Computed values

Formula & Space group & Theory & Result \\
\hline
Nowotny–Juza MgLiAs & - & GLLB-SC & computed min. direct gap 3.216 eV \\
Sc2Pt2BiSb & P-4m2 & r2SCAN meta-GGA & cell volume per atom 22.1 A^3/atom \\